DFT results

At the DFT-r2SCAN level, a Co3PbSn5(310) slab [C2/m] shows a vacuum work function of 4.2 eV.

At the DFT-r2SCAN level, the (10-14) surface of LuScN2 [R-3m] shows a γ_surf of 1.3 J/m^2.